Calculated properties

r2SCAN+rVV10//PBE0-D3(BJ) run on gas-phase reaction CH3NHCH2CH2N(CH3)CH3 → CH3N(CH3)CH2CH2NCH2 + H2 (remark: not checked against measurements) finished: reaction enthalpy at 298 K = 102.2 kJ/mol
r2SCAN-D4//PBE0-D3(BJ) run on gas-phase reaction Al(hfac)(CH3)2 → Al(hfac)(CH2) + CH4, hfac: hexafluoroacetylacetonate (remark: not checked against measurements; a ground state's spin is unsure) finished: reaction enthalpy at 298 K = 218.9 kJ/mol
PBE0-D3(BJ)//ωB97X-D3(BJ) run on ligand-exchange pathway from MoI4 + AlH3 to MoHI3 + AlH2I in the gas phase (remark: not checked against measurements) finished: enthalpy of reaction at 298 K = -20.4 kJ/mol
ωB97M(2)//PBE0-D3(BJ) run on gas-phase reaction Mg(OtBu)2 + H2O → Mg(OH)(OtBu) + tBuOH (remark: not checked against measurements) finished: reaction enthalpy at 298 K = 1.7 kJ/mol